Calculated properties

formula & space group & case & method & remark & ΔE_sub [eV] \\
\hline
Sc4Al3N7 & C2/m, no. 12 & Al-site Zn (ZnAl) (site 1 of 2), 1 of 9 replaced & SG4 & - & 3.7 \\
Mg5Sb & Cmmm, no. 65 & Mg-site Mn (MnMg) (site 2 of 3), 1 of 30 replaced & PBEsol & - & 1.0 \\
ZrMo2VS8 & Pmm2 & As substituting for S (next to 2 Mo and 1 V), 1 in 16 & optB88-vdW & doubtful: it includes the strain energy of another functional's geometry & 1.9 \\
CaPt3PdB & P6/mmm, no. 191 & Pd-site Cu (CuPd), 1 of 6 replaced & PET-OMAD-S (machine-learned potential) & - & 0.1 \\
Ge2As2Te5 & P-3m1 & V substituting for Ge, 1 in 8 & r2SCAN+rVV10 & - & -0.9 \\
Sr2ZrAlO6 & Fm-3m, no. 225 & Zr-site W (WZr), 1 of 4 replaced & r²SCAN & doubtful & -1.2 \\
AgInGa5 & P4/mmm, no. 123 & Ag-site Pd (PdAg), 1 of 8 replaced & BEEF-vdW & doubtful: it includes the strain energy of another functional's geometry & -1.0 \\
Se2S & P21, no. 4 & Se-site Cl (ClSe) (site 2 of 2), 1 of 24 replaced & PET-OMat-S+D3(BJ) (machine-learned potential) & - & 0.1 \\
Ti4MoC4N & R-3m, no. 166 & Mo-site Ru (RuMo), 1 of 4 replaced & PET-OMat-S (machine-learned potential) & - & 1.7 \\
CaYAgS3 & C2/m & P substituting for S (next to 4 Ag and 2 Y), 1 in 18 & SOGGA & - & 1.5 \\
sodium yttrium diphosphate & P21, no. 4 & Na-site Zn (ZnNa), 1 of 4 replaced & HSE06 & - & 3.9 \\
Sc5Si6 & P2/m, no. 10 & Sc-site Mg (MgSc) (site 2 of 3), 1 of 20 replaced & r²SCAN & - & 2.0 \\
In2PAs & R3m & S substituting for P (site 1 of 4), 1 in 12 & TM & doubtful: it includes the strain energy of another functional's geometry & 0.1 \\
BeHg3Zn2Te6 & Cm & Bi substituting for Te (next to 1 Hg and 3 Zn), 1 in 18 & HSE06 & - & 2.1 \\
Sc2S & P63mc, no. 186 & S-site Cl (ClS), 1 of 8 replaced & PBEsol & - & 1.3 \\
lanthanum stannate & Fd-3m, no. 227 & La-site Ca (CaLa), 1 of 8 replaced & HSE06 & doubtful: it includes the strain energy of another functional's geometry & 4.6 \\
Mg2Sc2Ir4B & I4/mmm & Sn substituting for Mg, 1 in 8 & AM05 & doubtful: it includes the strain energy of another functional's geometry & 0.4 \\
silicon(IV) sulfide & P21/c, no. 14 & Si-site Pd (PdSi), 1 of 12 replaced & HSE06+D3(BJ) & - & 3.6 \\
β-indium(II) selenide & - & Se-site Mo (MoSe), 1 of 16 replaced & LDA & doubtful: it includes the strain energy of another functional's geometry & 5.3 \\
tungsten digermanide & I4/mmm, no. 139 & W-site Re (ReW), 1 of 9 replaced & LDA & doubtful: it includes the strain energy of another functional's geometry & 0.2 \\
RuZnSn4 & I4/mcm, no. 140 & Ru-site Ag (AgRu), 1 of 4 replaced & PBEsol & - & 2.0 \\
Cu2Sb-type MnAlGe & P4/nmm & Sb substituting for Al, 1 in 8 & PET-OMat-S (machine-learned potential) & - & 1.5 \\
TaNb2Mo3 & P4/mmm, no. 123 & Nb-site Ti (TiNb), 1 of 8 replaced & GAM & doubtful: it includes the strain energy of another functional's geometry & 0.3 \\
Pt2Te3 & C2/m, no. 12 & Pt-site Bi (BiPt) (next to 6 Te), 1 of 12 replaced & r2SCAN-L & doubtful: it includes the strain energy of another functional's geometry & 1.5 \\
Ag2ZnSnS3Te & P1 & As substituting for S (site 2 of 2), 1 in 15 & r²SCAN & - & 1.5 \\
Cu3BiS4 & Pmn21 & Sn substituting for Bi, 1 in 4 & PBEsol & - & -0.9 \\
kesterite-type CZGeS & - & Ge-site Se (SeGe), 1 of 4 replaced & r²SCAN & - & 3.0 \\
Mg3YRhNi7 & Cm, no. 8 & Mg-site Cd (CdMg) (next to 1 Mg, 9 Ni, 3 Rh and 3 Y), 1 of 9 replaced & HSE06 & - & 0.4 \\
Nb2WSi3C6 & P3m1 & Sn substituting for C (site 1 of 6), 1 in 24 & r²SCAN & - & 6.4 \\
ZrTa4 & I4/m, no. 87 & Ta-site Sc (ScTa), 1 of 20 replaced & PBEsol & - & 0.5 \\
ZrTa5Al2C4 & P-3m1 & Hf substituting for Ta (site 3 of 3), 1 in 20 & r2SCAN+SOC & doubtful: it includes the strain energy of another functional's geometry & -0.8 \\
YPt2Cu & P4/mmm, no. 123 & Pt-site Ni (NiPt), 1 of 16 replaced & PBEsol & - & 1.2 \\